Computed values

Zn4Sn3WP16O48 [P1] | r²SCAN (remark: the magnetic order is undecided) | maximum atomic magnetic moment μ_max: 0.95 μ_B | magnetization: 0.02 T | energetic preference for ferromagnetism over the lowest-lying alternative ordering: 0.0 meV per magnetic atom